Calculated properties

Formula & Case & Theory & Remark & Core-level Ga 2p binding-energy shift (relative to its element's mean in the defect-free film) [eV] \\
\hline
amorphous 3:2:1 indium-gallium-zinc oxide & Ga atom (with a share of the trapped electrons; neighbours O at 1.94, 2.00, 2.05 and 2.10 Å; nearest metal In at 2.64 Å; 1.66 Å from the defect) at an O vacancy with one H 2.9 Å away (charge -1; as H on metal; the missing O was bonded to 1 In, 1 Ga and 2 Zn; the metals nearest to the vacant site are Ga at 1.7 Å, In at 1.9 Å, Zn at 2.2 Å, Zn at 2.3 Å and In at 3.6 Å) & LAK ΔSCF on r2SCAN geometries & not checked against measurements; a learned potential made the glass; it may ionize in a larger cell; metals trap two of the electrons, and in HSE06 such forms are almost never as stable as charge +1; without the cell's charged background, about 0.2 eV higher per unit of positive charge & 0.07 \\